DFT results

r²SCAN gives Hf4V2Ga3C3 in C2/c, monoclinic a resistivity–mean free path product along the worst axis of 49.2 ×10⁻¹⁶ Ω m².
r²SCAN gives CaRhGa5 in P4/mmm, tetragonal a R(450 nm) of 61 %, a R(550 nm) of 64 %, a R(633 nm) of 67 % and a R(650 nm) of 67 %.
r²SCAN predicts that Ba8PdPt4 in Cm has a Fermi-level density of states of 0.52 per eV per atom.
r²SCAN gives Zr4CuAg in P4/mmm a ħω_p (intraband, unscreened) of 3.26 eV, a minimum principal-axis bare plasma energy ħω_p,min of 2.89 eV, a ħω of the lowest plasmon of 13.18 eV, a solar absorptivity of the opaque material of 40 %, a visible light transmittance of a 10 nm film of 18 % and a hyperbolic window width of 0.00 eV.
r²SCAN gives Pd5Se8 in F-43m a plasma frequency of 1.51 eV, a root-mean-square Fermi velocity of 2.45 ×10⁵ m/s and a ρλ of 63.6 ×10⁻¹⁶ Ω m².
r²SCAN gives ZnRu2O6 in P42/mnm, tetragonal a formation enthalpy of -1.19 eV atom⁻¹.
r²SCAN gives Pd2AuGa4 in C2/m, monoclinic a N(EF) including spin-orbit coupling of 0.32 per eV per atom.
r²SCAN gives Ni2RhBi4 in C2/m a Fermi-level density of states of 0.50 per eV per atom.
r2SCAN+rVV10 gives InSb in P42/mnm, tetragonal an energy offset between the first and second valence bands of 0.00 eV.
r²SCAN predicts that Sn2IF3 in Cmcm has a conduction-band density-of-states effective mass of 0.91 m₀, an effective DOS Nc (T = 300 K) of 2.2e+19 cm^-3, an energy offset of the second conduction band from the first of 0.09 eV, a hole effective mass of 0.79 m₀, a hole density-of-states effective mass of 0.80 m₀ and an effective density of states in the valence band at 300 K of 1.8e+19 cm^-3.
r²SCAN gives Ca8Pd5Pt in I-4, tetragonal a Ca 3d partial density of states at the Fermi level per eV per Ca atom of 0.25, a Pd 4d partial density of states at the Fermi level per eV per Pd atom of 0.051 and a Pt 5d partial density of states at the Fermi level per eV per Pt atom of 0.070.
r²SCAN gives YMg2Ni2 in I4/mmm, tetragonal a shortest Ni–Ni distance of 2.24 Å, a first-neighbor distance r(Mg–Ni) of 2.64 Å and a first-neighbor distance r(Y–Ni) of 3.04 Å.
r2SCAN+U gives NaIn2UI6 in R3, rhombohedral a width of the fully spin-polarized energy window below the VBM of 0.71 eV and a fully spin-polarised energy range at the bottom of the conduction band of 0.37 eV.
r²SCAN predicts that Cu7Au3Al4 in C2/m, monoclinic has an average QTAIM atomic volume of Cu of 13.7 Å³, an average QTAIM atomic volume of Au of 22.3 Å³ and an average QTAIM atomic volume of Al of 7.6 Å³.
r²SCAN predicts that La3Pd8Zn3 in C2/m, monoclinic has a L* of 76, a CIELAB red-green coordinate a* of 1, a color parameter b* of 1 and a chroma C* of 2.
HSE predicts that KNa3U2Se6 in C2/m, monoclinic has a theoretical bandgap energy of 2.42 eV.
r²SCAN predicts that NbMnB3 in Cmcm has a shortest B–B distance of 1.78 Å, a first-neighbor distance r(Mn–B) of 2.15 Å and a first-neighbor distance r(Nb–B) of 2.39 Å.
r2SCAN+rVV10 shifted to the HSE06 gap gives C13H14BrNO3 in C2, monoclinic an optical absorption edge at 1 μm⁻¹ (direct transitions only) of 5.36 eV, a theoretical absorption threshold measured from the band-gap energy of 0.03 eV, an optical absorption edge at 10 μm⁻¹ (direct transitions only) of 5.70 eV, an α at 589 nm (direct transitions only) of 0.00 per μm and a theoretical maximum power conversion efficiency of a 0.5 μm thick solar cell from direct absorption of 0.0 %.
r²SCAN gives Zr3Ir2PdZn3 in P-62m, hexagonal a first-neighbor distance r(Pd–Zn) of 2.56 Å, a first-neighbor distance r(Ir–Zn) of 2.68 Å and a first-neighbor distance r(Zr–Ir) of 2.77 Å.
r²SCAN gives Mo2P3 in C2/m a shortest P–P distance of 2.22 Å and a first-neighbor distance r(Mo–P) of 2.41 Å.
r²SCAN predicts that BaPdAg2 in Cmcm, orthorhombic has an average QTAIM atomic volume of Ba of 27.8 Å³, an average QTAIM atomic volume of Pd of 21.9 Å³ and an average QTAIM atomic volume of Ag of 24.9 Å³.
r²SCAN gives Nb7Co6 in R-3m a volumetric mass density of 8.92 g/cm^3.
r²SCAN gives Zr3Pd2N in Cmmm, orthorhombic a resistivity–mean free path product along the worst axis of 19.8 ×10⁻¹⁶ Ω m².
r²SCAN gives K2PbP4O12 in I-4, tetragonal a K/μ of 1.41, a speed of longitudinal sound waves of 3.99 km/s, a transverse sound velocity of 2.41 km/s, a mean sound velocity vm of 2.66 km/s, a Debye temperature of 322 K and a κL,min of 0.81 W m⁻¹ K⁻¹.
GW (G0W0@r2SCAN) gives SrTa4O11 in P6322 a theoretical bandgap energy of 5.42 eV.
r²SCAN gives GdRuGa3 in Pm-3m, cubic an average QTAIM atomic volume of Gd of 16.7 Å³, an average QTAIM atomic volume of Ru of 19.8 Å³ and an average QTAIM atomic volume of Ga of 17.2 Å³.
r²SCAN predicts that La2MnIr3Sb4 in P-4m2, tetragonal has a m(Mn) of 3.94 Bohr magnetons.
r2SCAN+rVV10 gives La3RuTe2 in I4/mmm a wavelength at the reflectance minimum of 740 nm and a reflectivity at the dip wavelength of 24 %.
r2SCAN+rVV10 gives Tl3PaPu2Te6 in C2/m, monoclinic a Tl 6s partial density of states at the Fermi level per eV per Tl atom of 0.002, a Tl 6p partial density of states at the Fermi level per eV per Tl atom of 0.015, a Pa 6d partial density of states at the Fermi level per eV per Pa atom of 0.051, a Pa 5f partial density of states at the Fermi level per eV per Pa atom of 0.41, a Pu 6d partial density of states at the Fermi level per eV per Pu atom of 0.059 and a Pu 5f partial density of states at the Fermi level per eV per Pu atom of 4.18.
r²SCAN gives Y2TaNi9 in P4/mmm, tetragonal an average Y Bader charge of 1.50 e, an average Ta Bader charge of 1.32 e and an average Ni Bader charge of -0.48 e.
r2SCAN+rVV10 gives C10H8Br2CdCl2N2 in P21/c, monoclinic an EFG tensor eigenvalue Vzz for N of -7.09 ×10²¹ V/m², an EFG asymmetry (N) of 0.22, an abs(CQ) for N of 3.51 MHz, a highest N NQR frequency of 2.82 MHz, an EFG tensor eigenvalue Vzz for Cd of -6.73 ×10²¹ V/m² and an EFG asymmetry (Cd) of 0.15.
r2SCAN+rVV10 gives C6H8O6U in P-1 a 44 component of the elastic stiffness tensor in Voigt notation of 11.5 GPa, a 55 component of the elastic stiffness tensor in Voigt notation of 5.5 GPa, a 66 component of the elastic stiffness tensor in Voigt notation of 31.9 GPa, a 14 component of the elastic stiffness tensor in Voigt notation of 2.5 GPa, a 15 component of the elastic stiffness tensor in Voigt notation of 0.1 GPa and a 16 component of the elastic stiffness tensor in Voigt notation of 18.5 GPa.